Simulation summary

HSEsol predicts that SnP3 [Pmm2] (remark: without LO-TO splitting) has a maximum zone-center phonon frequency (no LO-TO splitting) of 383 1/cm.
mBEEF gives LaBiInS₄Cl [Cm] a CBM effective mass of 0.49 m_0.
PBEsol predicts that Sc₃Zr₂TiCo₆ [Cmmm] (remark: doubtful: two programs disagree under PBEsol) has a net spin moment of 0.2 μB/atom.
PBEsol gives MgAu₄Sn [F4̄3m] an enthalpy of formation of -0.2 eV atom⁻¹.
r2SCAN+rVV10 gives PdNiSn [P4/nmm] an enthalpy of formation of -0.3 eV atom⁻¹.
r2SCAN predicts that BaGa₂Al₄ [Cmmm] has a V/N of 21 Å³ per atom.
HSE06 gives KAuCl₂ [P6₃/mmc] a minimum optical phonon frequency ω_min at the Γ point (imaginary modes negative) of 11.28 1/cm.
LDA predicts that LiScAgAl [F4̄3m] (remark: without LO-TO splitting) has a maximum zone-center phonon frequency (no LO-TO splitting) of 382 1/cm.
r2SCAN predicts that RbIrS₂ [R3̄m] has a V/N of 25 Å³ per atom.
rVV10 gives NbBSe [R3̄m] a V/N of 15 Å³ per atom.
r2SCAN gives Ta₄V₄AlSn₃ [P2/m] a mean nearest-neighbour (NN) distance of tin for a coordination number of 12 of 2.857 Å and a mean nearest-neighbour (NN) distance of aluminum for a coordination number of 12 of 2.804 Å.
SCAN gives ZrTaGaC [P3̄m1] a DOS near E_F (about ±0.2 eV) of 0.284 states/eV per atom.
HSE06 gives Ba₂CaScSb₂ [P4̄m2] a V/N of 35 Å³ per atom.
PET-OMAD-S (machine-learned potential) gives CaLiAs [I4/mmm] (remark: without LO-TO splitting) a maximum zone-center phonon frequency (no LO-TO splitting) of 365 1/cm.
LDA gives Mg₃HgZn₂Te₆ [P3m1] a harmonic mean of the directional hole effective masses of 0.221 m_0.
PBEsol predicts that ordered Ga₀.₂₅Al₀.₇₅As₀.₅P₀.₅ [P3m1] has a minimum optical phonon frequency ω_min at the Γ point (imaginary modes negative) of 53.59 1/cm.
PET-MAD-S 1.6 (machine-learned potential) gives ordered ZnSn₀.₅Si₀.₅P₂ [I4̄] a V/N of 21 Å³ per atom.
PBEsol predicts that LuGa₂Ge₂ [I4/mmm] (on the lattice of LaGa2Ge2) has an out-of-plane (c-axis) ρλ product of 22.54 10⁻¹⁶ Ω m².
HSE06 predicts that Rh₂Pd₃ [I4/mmm] (remark: doubtful: the cells may be in different spin or electronic states, so their differences needn't come from the stated change) has a DOS near E_F (about ±0.2 eV) of 1.118 states/eV per atom.
mBJ predicts that B₄PAsSb₂ [R3m] has a CBM effective mass of 0.33 m_0.
r2SCAN+D3(BJ)-ATM predicts that ZrIn6 [Fm-3m] has a DOS near E_F (about ±0.2 eV) of 0.493 states/eV per atom.
r2SCAN+rVV10 gives Ti₃Te₄ [R3̄m] a V/N of 26 Å³ per atom.
TM gives ordered LaTe₀.₅S₀.₅ [R3m] (remark: doubtful: the average over energy may be far from the value at the Fermi level itself, and can even change the other way) a DOS near E_F (about ±0.2 eV) of 0.210 states/eV per atom.
PBEsol gives TiTaB₂ [Amm2] a calculated bandgap energy of 0.0 eV.